First-principles data

CH2CHCHCHO on Rh(211) | r2SCAN+rVV10//rev-vdW-DF2 (remark: the same calculation in rev-vdW-DF2 missed its lab check; the slab's lower magnetic state isn't used) | formation energy (against CH4(g), H2O(g) and H2(g)) 2.81 eV
F interstitial in amorphous In-Zn-O (In:Zn = 5:1), site occupied as fluoride at defect charge -1, F lying 2.17 Å from one In and 2.27 and 2.35 Å from two Zn cations, electron chemical potential at the CBM, ½F2 reference state | DD-PBE0 (remark: a learned potential made the glass; not checked against measurements; one site in one model) | formation energy (charge -1) -2.66 eV
interstitial H near the interface of HfO2 on In-terminated InP(001), 0.1 Å into the amorphous HfO2 from interface 2, the lower cation-terminated (001) face of InP against HfO2, bonded to 1 O at charge +1, bonded to 1 O at charge -1, Fermi level at the VBM of InP, against H2 molecules | HSE06 (remark: one site in one model; not checked against measurements) | formation energy (charge +1) -1.57 eV
cyclo[CCCHCHCHCH] on Ru/Si-terminated CsCl-type RuSi(110) | r2SCAN+rVV10//rev-vdW-DF2 (remark: the same calculation in rev-vdW-DF2 missed its lab check) | formation energy (against CH4(g) and H2(g)) 7.93 eV
Mo((CH3)3CN) on the Mo(111) surface | optB88-vdW//rev-vdW-DF2 (remark: the same calculation in rev-vdW-DF2 missed its lab check) | formation energy (against Mo(s), CH4(g), NH3(g) and H2(g)) 1.28 eV
F on O's site in amorphous In-Zn oxide (In:Zn = 2:1), at an O site originally bonded to Zn at 1.87 Å, In at 2.04 Å, Zn at 2.05 Å, Fermi level at the conduction band minimum, against ½F2 and ½O2 | r²SCAN (remark: a learned potential made the glass; not checked against measurements; one site in one model) | formation energy (charge +1) -1.69 eV
interstitial fluorine in amorphous indium gallium zinc oxide (In:Ga:Zn = 2:1:3), site where it relaxes to a fluoride ion in the -1 charge state, F coordinated to two Zn (2.13, 2.21 Å) and one In (2.21 Å), Fermi level at the CBM, referenced to ½F2 | DD-PBE0 (remark: a learned potential made the glass; not checked against measurements; one site in one model) | formation energy (charge -1) -3.51 eV
interstitial fluorine in amorphous indium gallium zinc oxide (In:Ga:Zn = 2:1:2), site where it relaxes to a fluoride ion in the -1 charge state, F coordinated to two Zn (1.91, 2.21 Å) and one In (2.40 Å), Fermi level at the CBM, referenced to ½F2 | HISS (remark: a learned potential made the glass; not checked against measurements; one site in one model) | formation energy (charge -1) -3.82 eV
OH adsorbed on Ni(111) | rev-vdW-DF2 (remark: this method missed its lab check) | formation energy (against H2O(g) and H2(g)) -0.37 eV
F occupying the oxygen site in amorphous 3:1:2 In-Ga-Zn oxide, O site, originally CN = 3 with r(O–In) = 2.09, 2.10, 2.15 Å, EC − EF = 0, w.r.t. ½F2 and ½O2 | r²SCAN (remark: a learned potential made the glass; not checked against measurements; one site in one model; in a larger cell the conduction band may take its electrons; includes a lasting rearrangement of the glass) | formation energy (charge -1) 0.29 eV
interstitial O in amorphous In-Ga-Zn oxide (In:Ga:Zn = 3:2:1), at a site where it rests at charge 0 as a peroxide ion, with O bonded to In at 2.13 Å, and O bonded to In at 2.26 Å, In at 2.36 Å, In at 2.37 Å, Fermi level at the conduction band minimum, against ½O2 | DD-PBE0 (remark: a learned potential made the glass; not checked against measurements, and a related check on crystals missed; one site in one model) | formation energy (charge 0) 0.54 eV | formation energy (charge -2) -1.41 eV
Cl occupying the oxygen site in amorphous 2:3:1 In-Ga-Zn oxide, at an O site with original Ga–O bonds of 1.94 and 2.06 Å and In–O bonds of 2.23 and 2.37 Å, EF at the CBM, referenced to ½Cl2 and ½O2 | HISS (remark: a learned potential made the glass; not checked against measurements; one site in one model) | formation energy (charge +1) 2.68 eV
CH3N(CH2)CH2CHN(CH3)CH3/CoSi(100) with mixed Co/Si termination | RPBE//rev-vdW-DF2 (remark: the same calculation in rev-vdW-DF2 missed its lab check) | formation energy (against CH4(g), NH3(g) and H2(g)) 7.88 eV
NH2 on the (211) surface of iridium precovered with 9.1 NH species per nm², slab cell with a surface area of 1.09 nm² | RPBE//rev-vdW-DF2 (remark: the same calculation in rev-vdW-DF2 missed its lab check on clean surfaces; the layer rearranges into a higher form than its reference, and a lower one may exist) | formation energy (against NH3(g) and H2(g)) 0.50 eV | change in adsorption energy from the clean surface (positive if weaker) 1.33 eV
Cl occupying the oxygen site in amorphous 5:1:3 In-Ga-Zn oxide, oxygen position formerly bound to gallium (1.88 Å) and indium (2.16, 2.18, 2.23 Å), electron chemical potential at the CBM, atomic references ½Cl2 and ½O2 | HISS (remark: a learned potential made the glass; not checked against measurements; one site in one model) | formation energy (charge +1) 3.21 eV | formation energy (charge -1) 4.32 eV
cyclo[CH2CHCHCHCHCH] adsorbed on Mo/N-terminated β-Mo2N(001) | optB88-vdW//rev-vdW-DF2 (remark: the same calculation in rev-vdW-DF2 missed its lab check) | formation energy (against CH4(g) and H2(g)) 4.03 eV
interstitial oxygen in amorphous indium gallium zinc oxide (In:Ga:Zn = 10:1:1), incorporated as peroxide when the defect charge is 0, one O forming bonds of 2.09 and 2.24 Å to In, the other of 2.06 Å to Zn and 2.14 Å to In, Fermi level at the CB minimum, chemical potential set by ½O2 | HSE06 (remark: a learned potential made the glass; not checked against measurements, and a related check on crystals missed; one site in one model) | formation energy (charge 0) 0.81 eV | formation energy (charge -2) -0.70 eV
N on O's site in amorphous InGaZnO4 (cooled at 3 K/ps), at an O site originally bonded to Ga at 1.84 Å, In at 2.06 Å, In at 2.12 Å, Fermi level at the conduction band minimum, against ½N2 and ½O2 | HSE06 (remark: a learned potential made the glass; not checked against measurements, and a related check on crystals missed; one site in one model) | formation energy (charge +1) 5.70 eV | formation energy (charge -1) 3.69 eV
atomic H adsorbed on Si-terminated tetragonal MoSi2(112) precovered with 9.7 H per nm², slab cell with a surface area of 1.24 nm² | optB88-vdW//rev-vdW-DF2 (remark: the same calculation in rev-vdW-DF2 missed its lab check on clean surfaces; the surface itself rearranges) | formation energy (against H2(g)) 0.02 eV | change in adsorption energy from the clean surface (positive if weaker) 0.56 eV
CH3CH2C(C)(O)CHCC on Ru(10-15) | RPBE//rev-vdW-DF2 (remark: the same calculation in rev-vdW-DF2 missed its lab check) | formation energy (against CH4(g), H2O(g) and H2(g)) 8.46 eV
interstitial Cl in amorphous In-Ga-Zn oxide (In:Ga:Zn = 2:1:1), mean over sites, Fermi level at the conduction band minimum, against ½Cl2 | DD-PBE0 (remark: a learned potential made the glass; not checked against measurements) | formation energy (charge -1) -1.11 eV
Co(CO)2 adsorbed on Si-terminated CoSi2(111) precovered with 16.1 Si per nm², 1.12 nm² cell | rev-vdW-DF2 (remark: this method missed its lab check on clean surfaces) | formation energy (against Co(s), CH4(g), H2O(g) and H2(g)) 2.55 eV | change in adsorption energy from the clean surface (positive if weaker) 0.43 eV
H interstitial in amorphous In-Zn-O (In:Zn = 1:1), site-averaged, EF at the CBM, relative to ½H2 | DD-PBE0 (remark: a learned potential made the glass; not checked against measurements; some of its traps are shallow in r2SCAN, and may ionise in a larger cell) | formation energy (charge -1) 0.53 eV | formation energy (charge -1, counting only the hydride at -1) 1.04 eV
F interstitial in amorphous In-Ga-O (In:Ga = 3:1), site where it relaxes to a fluoride ion in the -1 charge state, F coordinated to Ga (2.06 Å) and In (2.15 Å), Fermi level at the CBM, relative to ½F2 | DD-PBE0 (remark: a learned potential made the glass; not checked against measurements; one site in one model) | formation energy (charge -1) -2.84 eV
SiClF adsorbed on Ni-terminated δ-Ni2Si(100) (axes b < a < c) | rev-vdW-DF2 (remark: this method missed its lab check) | formation energy (against HF(g), SiH4(g), HCl(g) and H2(g)) -3.20 eV
CH3C(C)CH3 on Al-terminated Al3Ti(110) | RPBE//rev-vdW-DF2 (remark: the same calculation in rev-vdW-DF2 missed its lab check) | formation energy (against CH4(g) and H2(g)) 4.64 eV
Al(CH3)Br adsorbed on Al-terminated Al3Ta(110) | r2SCAN+rVV10//rev-vdW-DF2 (remark: the same calculation in rev-vdW-DF2 missed its lab check) | formation energy (against Al(s), HBr(g), CH4(g) and H2(g)) -1.56 eV
chlorine incorporated in place of oxygen in an amorphous Ga-Zn-O network (Ga-to-Zn ratio of 5 to 1), O site, originally CN = 3 with r(O–Ga) = 1.84, 1.92, 1.96 Å, EC − EF = 0, w.r.t. ½Cl2 and ½O2 | HSE06 (relaxed in HSE06) (remark: a learned potential made the glass; not checked against measurements; one site in one model) | formation energy (charge +1) 3.09 eV | formation energy (charge -1) 3.81 eV
interstitial H near the interface of SiO2 on the polar faces of GaN, 3.9 Å into the amorphous SiO2 from interface 2, the N face, (000-1), of GaN against SiO2, bonded to 1 O at charge +1, bonded to 1 Ga at charge -1, Fermi level at the VBM of GaN, against H2 molecules | HSE06 (remark: one site in one model; probably a metastable form; not checked against measurements) | formation energy (charge 0) 2.28 eV | formation energy (charge -1) 3.63 eV
BOH on W(110) | rev-vdW-DF2 (remark: this method missed its lab check) | formation energy (against BH3(g), H2O(g) and H2(g)) -2.61 eV
CHCN/HfN(100) with mixed Hf/N termination | r2SCAN+rVV10//rev-vdW-DF2 (remark: the same calculation in rev-vdW-DF2 missed its lab check; the program warned about an electronic state) | formation energy (against CH4(g), NH3(g) and H2(g)) 2.18 eV
Zn(C2H5) on Co(0001) | optB88-vdW//rev-vdW-DF2 (remark: the same calculation in rev-vdW-DF2 missed its lab check) | formation energy (against Zn(s), CH4(g) and H2(g)) 0.72 eV